{"compound": "As2S9", "space_group": "R32", "method": "r²SCAN+rVV10", "minimum energy separation to the next conduction band for states near the CBM [eV]": 0.28, "m*_e along the lightest axis [m₀]": 1.37, "heaviest principal electron mass [m₀]": 1.49, "energy of the lowest opposite-spin conduction state above the conduction band minimum [eV]": 0.00, "energy separation to the next conduction band at the CBM [eV]": 0.38, "minimum splitting between the top two valence bands near the VBM [eV]": 0.15}